First-principles data

A freestanding 2.99 nm thick membrane with (10-10) surface orientation, made of trigonal Pt2Al3 (P-3m1) (25 atomic layers, both faces Al-terminated) was studied in DFT-r2SCAN, where its N(E_F) equals 0.147 states/(eV atom).